| crystal | space group | functional | energy relative to the composition-weighted average of WMoS$_{4}$ and NbMoS$_{4}$ in their Pmmn forms [meV atom⁻¹] |
|---|---|---|---|
| orthorhombic NbWMo$_{2}$S$_{8}$ | Pmm2, no. 25 | PBE+D3(BJ) | 1.736 |